Crystal, Symmetry, System, Functional, Energy per 6-atom cell relative to the nonmagnetic state [eV]
cubic tantalum(IV) carbide, Fm-3m, "freestanding 0.44-nm-diameter nanowire oriented along the [100] direction, wire stoichiometry Ta3C3, 6-atom 1D unit cell, alternative spin state, summed moment 0.08 μB/cell, max. local moment 0.04 μB", DFT (r2SCAN), -0.005